At the PBEsol ΔSCF on HSE06 geometries level, a Si atom (bonded to 3 O at 1.64 to 1.65 Å and 1 Si at 2.48 Å; 1.4 Å from the defect's centre; 5.4 Å into the amorphous SiO2 from the interface at the C face (000-1) of 4H-SiC) at an O vacancy (charge 0; 4.3 Å into the amorphous SiO2 from the interface at the C face (000-1) of 4H-SiC) in a stack of nitrided 4H-SiC/SiO2 stack with (0001) and (000-1) interfaces (remark: atoms' shifts narrowly missed their lab check; one small model of the interface; the frozen core made Si's shifts 12% too large in test molecules) shows a core-level Si 2p binding-energy shift (relative to the same atom without the defect) of -0.61 eV, an initial-state part of the Si 2p shift (relative to the same atom without the defect) of -0.09 eV and a final-state (screening) part of the Si 2p shift (relative to the same atom without the defect) of -0.52 eV.